Computed values

Q: What does r²SCAN give for an ordered alloy with Y substituting for 1 of 16 Ru atoms in ruthenium metal (Ru) in P63/mmc, no. 194 (Ru15Y (P-6m2), uncharged cell, stretched in the [0001] direction with all other strains free to relax) (remark: run without spin, though a magnetic state lies lower at the highest stress)?
A: The ΔV/V0 at 1% tensile strain is 0.5 %, the ΔV/V0 at 2.5% tensile strain is 1.3 %, the ΔV/V0 at 5% tensile strain is 2.7 %, the ΔV/V0 at 7.5% tensile strain is 4.2 %, the ΔV/V0 at 10% tensile strain is 5.7 % and the ΔV/V0 at 12.5% tensile strain is 7.2 %.

Task: estimate the r²SCAN result for cubic indium(III) antimonide (InSb) in F-43m, no. 216 (under (111)[11-2] shear, all other stress components relaxed).
Answer: relative volume change at 1.4% shear strain 0.0 %, relative volume change at 3.5% shear strain 0.0 %, relative volume change at 7% shear strain -0.1 %, relative volume change at 10.5% shear strain -0.3 %, relative volume change at 14% shear strain -0.5 % and relative volume change at 17.5% shear strain -0.8 %

Task: estimate the r²SCAN result for CoAl in Pm-3m (under a constant hydrostatic tension of 2 GPa, in tension along [111], other stresses relaxed, stress and strain counted from the hydrostatic state) (remark: run without spin, though a magnetic state lies lower at the highest stress).
Answer: ΔV/V0 at 30% tensile strain 16.9 % and ΔV/V0 at 32.5% tensile strain 18.1 %

Q: What does r²SCAN give for cubic barium tin oxide (BaSnO3) in Pm-3m, no. 221 (cubic perovskite, uniaxial tension along [111], lateral stresses relaxed)?
A: The ΔV/V0 at 1% tensile strain is 0.5 %, the ΔV/V0 at 2.5% tensile strain is 1.4 %, the ΔV/V0 at 5% tensile strain is 2.8 %, the ΔV/V0 at 7.5% tensile strain is 4.3 % and the ΔV/V0 at 10% tensile strain is 5.8 %.

Task: estimate the r2SCAN+rVV10 result for hexagonal tungsten disulphide (WS2) in P63/mmc, no. 194 (polytype 2H, tensile axis [0001], other σij = 0).
Answer: ΔV/V0 at 12.5% tensile strain 12.2 %

Task: estimate the r²SCAN result for tetragonal indium metal (In) in I4/mmm, no. 139 (bct, sheared along [100] on (011), all other stress components zero) (remark: in r2SCAN the structure is unstable, or nearly so, even before it's strained; past the peak, where the crystal may have given way).
Answer: relative volume change at 7.9% shear strain 0.5 %

Task: estimate the r²SCAN result for tetragonal niobium trialuminide (NbAl3) in I4/mmm, no. 139 (D0₂₂ type, tensile loading along [001] superimposed on 4 GPa hydrostatic pressure held fixed, remaining stresses relaxed, stress and strain referred to the pressurized reference state) (remark: past the first instability in r2SCAN).
Answer: ΔV/V0 at 17.5% tensile strain 14.1 %, ΔV/V0 at 20% tensile strain 16.2 %, ΔV/V0 at 22.5% tensile strain 18.3 %, ΔV/V0 at 25% tensile strain 20.4 %, ΔV/V0 at 27.5% tensile strain 22.5 % and ΔV/V0 at 30% tensile strain 24.6 %

Task: estimate the r²SCAN result for an ordered alloy with Cr substituting for 1 of 16 Mo atoms in molybdenum (Mo) in Im-3m, no. 229 (uncharged Mo15Cr ordered cell, symmetry Pm-3m, pulled along [100] under uniaxial stress) (remark: run without spin, though a magnetic state lies lower at the highest stress).
Answer: ΔV/V0 at 1% tensile strain 0.5 %, ΔV/V0 at 2.5% tensile strain 1.3 %, ΔV/V0 at 5% tensile strain 2.6 %, ΔV/V0 at 7.5% tensile strain 3.7 %, ΔV/V0 at 10% tensile strain 4.7 % and ΔV/V0 at 11.2% tensile strain 5.0 %

Task: estimate the r²SCAN result for cubic boron monoarsenide (BAs) in F-43m, no. 216 (isotropic in-plane tensile strain, (111) orientation, out-of-plane lattice spacing optimized).
Answer: ΔV/V0 at 24% biaxial strain 48.2 %

Task: estimate the r²SCAN result for hexagonal zinc(II) oxide (ZnO) in P63mc, no. 186 (hexagonal wurtzite, hydrostatic pressure held at 4 GPa, stretched along [0001], other stresses kept at their hydrostatic values, stress and strain zeroed after pressurization).
Answer: ΔV/V0 at 15% tensile strain 5.0 %, ΔV/V0 at 17.5% tensile strain 6.6 %, ΔV/V0 at 18.8% tensile strain 7.9 %, ΔV/V0 at 20% tensile strain 9.2 %, ΔV/V0 at 21.2% tensile strain 11.2 % and ΔV/V0 at 22.5% tensile strain 23.6 %

Task: estimate the r²SCAN result for tetragonal dititanium nitride (Ti2N) in P42/mnm, no. 136 (anti-rutile-type structure, in tension along [001], other stresses relaxed).
Answer: ΔV/V0 at 1% tensile strain 0.6 %, ΔV/V0 at 2.5% tensile strain 1.5 %, ΔV/V0 at 5% tensile strain 2.9 %, ΔV/V0 at 7.5% tensile strain 4.3 %, ΔV/V0 at 10% tensile strain 5.6 % and ΔV/V0 at 12.5% tensile strain 6.8 %

Q: What does r²SCAN give for cubic magnesium aluminum oxide (MgAl2O4) in Fd-3m, no. 227 (spinel lattice, [11-2] shear in the (111) plane, with all other stresses relaxed)?
A: The relative volume change at 1.4% shear strain is 0.0 %, the relative volume change at 3.5% shear strain is 0.0 %, the relative volume change at 7% shear strain is -0.1 %, the relative volume change at 10.5% shear strain is -0.3 %, the relative volume change at 14% shear strain is -0.7 % and the relative volume change at 17.5% shear strain is -1.1 %.

Q: What does r²SCAN give for orthorhombic dinickel silicide (Ni2Si) in Pnma, no. 62 (Co2Si structure with b < a < c, under uniaxial tensile stress in the [100] direction)?
A: The ΔV/V0 at 1% tensile strain is 0.4 %, the ΔV/V0 at 2.5% tensile strain is 1.0 %, the ΔV/V0 at 3.8% tensile strain is 1.5 %, the ΔV/V0 at 4.4% tensile strain is 1.7 %, the ΔV/V0 at 5% tensile strain is 1.9 % and the ΔV/V0 at 6.2% tensile strain is 2.3 %.

Task: estimate the r²SCAN result for cubic aluminium phosphide (AlP) in F-43m, no. 216 (under uniaxial tension along [100], all other stress components relaxed).
Answer: ΔV/V0 at 1% tensile strain 0.3 %, ΔV/V0 at 2.5% tensile strain 0.9 %, ΔV/V0 at 5% tensile strain 1.8 %, ΔV/V0 at 7.5% tensile strain 2.9 %, ΔV/V0 at 10% tensile strain 4.0 % and ΔV/V0 at 12.5% tensile strain 5.2 %

Q: What does r²SCAN give for an ordered alloy with Bi on 1 of 8 N sites in AlN in P63mc (wurtzite structure, neutral Al8N7Bi cell of symmetry P3m1, in tension along [0001], other stresses relaxed)?
A: The ΔV/V0 at 1% tensile strain is 0.6 %, the ΔV/V0 at 2.5% tensile strain is 1.6 %, the ΔV/V0 at 5% tensile strain is 3.2 %, the ΔV/V0 at 7.5% tensile strain is 4.8 %, the ΔV/V0 at 8.8% tensile strain is 5.7 % and the ΔV/V0 at 9.4% tensile strain is 6.1 %.

Task: estimate the r²SCAN result for cubic carborundum (SiC) in F-43m, no. 216 (under (001)[100] shear, all other stress components relaxed).
Answer: relative volume change at 1.4% shear strain 0.0 %, relative volume change at 3.5% shear strain 0.1 %, relative volume change at 7% shear strain 0.2 %, relative volume change at 10.5% shear strain 0.5 %, relative volume change at 14% shear strain 0.9 % and relative volume change at 17.5% shear strain 1.4 %